r²SCAN+rVV10 shifted to the HSE06 gap gives C$_{28}$H$_{20}$Br$_2$HgN$_8$O$_2$ (P$\bar{1}$) a static refractive index n(0) of 1.96, a high-frequency relative permittivity of 3.84, a real part of the complex refractive index at 589 nm of 2.09, a long-wavelength refractive-index anisotropy of 0.580, a birefringence (λ = 589 nm) of 0.773 and a direct absorption edge (α = 1 μm⁻¹) of 2.50 eV. r²SCAN+rVV10 gives C$_{12}$H$_{10}$O$_2$ (P$\bar{1}$) an E above hull of 189 meV/atom, an E$_{coh}$ of 5.22 eV per atom and a density of 1.51 g/cc. r²SCAN+rVV10 predicts that SrGa$_2$Se$_2$S$_2$ (Cccm) has a hydrostatic pressure coefficient of the energy gap of -10.6 meV/GPa, a calculated volumetric deformation potential of the energy gap of 0.40 eV, a calculated change in the smallest direct energy gap per unit volumetric strain of -0.11 eV and a B of 37.9 GPa. r²SCAN+rVV10 gives C7H3AgN2O2S (P21/c, no. 14) an electron DOS effective mass of 3.0 m_e, an effective density of states for electrons at T = 300 K of 1.3e+20 per cm³, a gap to the next-higher conduction band of 0.00 eV, a m$_h$* of 2.7 m_e, a m*$_{DOS}$,h of 5.6 m_e and an effective density of states for holes at T = 300 K of 3.3e+20 per cm³. DFT-r2SCAN predicts that Ni$_4$Pt$_3$ (Immm) has an intraband plasma frequency of 5.92 eV, a root mean square (RMS) electron velocity on the Fermi surface of 4.04 ×10⁵ m/s, a product of electrical resistivity ρ and carrier mean free path λ of 7.37 ×10⁻¹⁶ Ω m², a minimum plasma frequency of 5.32 eV, a largest principal value of ω$_p$ of 6.63 eV and a ρλ product along the best axis of 5.84 ×10⁻¹⁶ Ω m². DFT-r2SCAN gives HfTiMoCu (F$\bar{4}$3m) a DOS(E$_F$) of 0.73 per eV per atom. DFT-r2SCAN predicts that BaMg$_2$PtGa (P4/mmm) has a calculated SOC-corrected band gap of 0.00 eV. DFT-r2SCAN gives skutterudite EuPt$_4$Ge$_{12}$ a Ge 4s electron count per atom (filled states) of 1.5, an occupied Ge 4s band center relative to the Fermi level of -8.23 eV, a Ge 4p electron count per atom (filled states) of 2.6 and an occupied Ge 4p band center relative to the Fermi level of -3.23 eV. r²SCAN+U gives Pb$_5$Ti$_5$O$_{14}$ (P1) a calculated E$_{gap}$ of 0.9 eV. DFT-r2SCAN gives La$_2$GeNbN$_5$ (Cmc2$_1$) a Ge 4p electron count per atom (filled states) of 1.2, a normalized first moment of the occupied Ge 4p projected density of states about the VBM of -3.90 eV, a Nb 4d electron count per atom (filled states) of 2.9, a normalized first moment of the occupied Nb 4d projected density of states about the VBM of -3.16 eV, a N 2p electron count per atom (filled states) of 4.0 and a normalized first moment of the occupied N 2p projected density of states about the VBM of -2.18 eV. DFT-r2SCAN gives Y$_6$Ru$_5$Zn (Cmmm) an intraband plasma frequency of 4.14 eV, a root mean square (RMS) electron velocity on the Fermi surface of 5.15 ×10⁵ m/s, a product of electrical resistivity ρ and carrier mean free path λ of 16.2 ×10⁻¹⁶ Ω m², a minimum plasma frequency of 3.97 eV, a largest principal value of ω$_p$ of 4.36 eV and a ρλ product along the best axis of 14.8 ×10⁻¹⁶ Ω m². DFT-r2SCAN gives SrLa$_2$Ni$_4$Ga$_2$ (C2/m) an atomic volume of 20 Å³ per atom. r²SCAN+rVV10 shifted to the HSE06 gap gives C$_{18}$H$_{14}$Te (C2/c) a direct absorption edge (α = 1 μm⁻¹) of 3.45 eV, a calculated excess of the optical onset over the energy gap of 0.18 eV, a direct absorption edge (α = 10 μm⁻¹) of 4.14 eV, a direct absorption coefficient at 589 nm of 0.00 per μm and an ideal solar cell efficiency for a 0.5 μm thick absorber with direct absorption only of 1.6 %. r²SCAN+rVV10 gives rock salt cesium hydride (Fm$\bar{3}$m) a stiffness coefficient c$_{11}$ of 28.7 GPa, a stiffness coefficient c$_{12}$ of 1.5 GPa and a stiffness coefficient c$_{44}$ of 4.1 GPa. r²SCAN+rVV10 predicts that mixed-valence perovskite CsAuI$_3$ has a Cs 5p electron count per atom (filled states) of 6.0, a normalized first moment of the occupied Cs 5p projected density of states about the VBM of -7.84 eV, an Au 5d electron count per atom (filled states) of 9.5, a normalized first moment of the occupied Au 5d projected density of states about the VBM of -3.68 eV, an I 5p electron count per atom (filled states) of 5.4 and a normalized first moment of the occupied I 5p projected density of states about the VBM of -1.85 eV. DFT-r2SCAN gives Y$_3$Pt$_4$Ga$_7$ (C2/m) a worst-axis resistivity scaling figure of merit ρ$_0$ × λ of 35.3 ×10⁻¹⁶ Ω m². r²SCAN shifted to the HSE06 gap predicts that BiMgPaO6 (P312) has a n(E ⊥ c) at 589 nm of 2.19 and a c-axis refractive index at 589 nm of 2.16. DFT-r2SCAN gives MoRhPd2 (P4mm) a mean Mo Bader volume of 13.1 Å^3, a mean Rh Bader volume of 14.9 Å^3 and a mean Pd Bader volume of 15.5 Å^3. DFT-r2SCAN predicts that Ba$_2$MgPd$_4$In$_3$ (P$\bar{4}$m2) has an unsigned quadrupole coupling constant (QCC) of Mg of 6.04 MHz and a frequency of the uppermost Mg NQR line of 1.81 MHz. DFT-r2SCAN predicts that EuMgGa$_3$ (I$\bar{4}$m2) has a DOS(E$_F$) of 0.32 per eV per atom. DFT-r2SCAN gives ScMn$_4$Ga$_8$ (I4/mmm) a net magnetization of 0.60 T and a spin polarization at the Fermi level of -37 %. r²SCAN+U gives LiCrGe$_2$O$_6$ (C2/c) a stiffness coefficient c$_{11}$ of 182 GPa, a stiffness coefficient c$_{12}$ of 89.7 GPa, a stiffness coefficient c$_{13}$ of 99.8 GPa, a stiffness coefficient c$_{22}$ of 156 GPa, a stiffness coefficient c$_{23}$ of 70.3 GPa and a stiffness coefficient c$_{33}$ of 213 GPa. DFT-r2SCAN gives ScNi4Pt (F-43m) an intraband plasma frequency of 3.43 eV, a root mean square (RMS) electron velocity on the Fermi surface of 2.34 ×10⁵ m/s, a product of electrical resistivity ρ and carrier mean free path λ of 11.4 ×10⁻¹⁶ Ω m² and a charge-current spin polarization P$_j$ of -4 %. DFT-r2SCAN gives SrRh$_2$InSn (P4/nmm) a ΔE$_f$ of -0.6 eV per atom.